Simulation summary

At the PET-OMAD-S (machine-learned potential) level, Cs2AgYI6 (space group P4/mmm) shows a mean atomic volume of 43.1 Å³/atom.
At the r²SCAN level, In2GeSiO7 (space group Cm, no. 8) shows an electron band mass of 0.32 m₀.